Computed values

- Sn₂TeI₂ (R3̄m), (0001)-oriented surface: r²SCAN+rVV10 surface energy γ 0.11 J m-2
- Y₂S (P4/nmm), (110)-oriented surface: r2SCAN surface energy γ 0.87 J m-2
- ordered Mg₀.₅Zn₀.₅SnAs₂ (I4̄), (121)-oriented surface: r²SCAN+rVV10 surface energy γ 0.83 J m-2
- Na₈BeAl₄Si₇O₂₄Cl₂ (P4̄), (211)-oriented surface: r2SCAN (remark: perhaps lowered by a distortion) surface energy γ 1.06 J m-2